First-principles data

PET-OMAD-S (machine-learned potential) predicts that SrPb2Se3 [Immm] has a formation energy of -1.04 eV/atom.
HSE06 predicts that ordered W0.6Mo0.4Ru [P4/mmm] (remark: doubtful: it includes the strain energy of another functional's geometry) has a formation energy of 0.10 eV/atom.